crystal  symmetry  system  functional  remark  ⁹⁵Mo Fermi contact coupling [MHz]  anisotropic ⁹⁵Mo hyperfine constant b (A∥ = a + 2b) [MHz]
wurtzite AlN  P63mc  molybdenum on the aluminum site (Mo_Al), charge -1, spin 2, about C1 symmetry, nucleus: Mo with 4 N at 2.11 to 2.18 Å, part of the defect and with the most spin  HSE06 hybrid DFT  transition-metal guests' couplings missed their lab check; the orbital term is left out, and may be large  51.5  8.79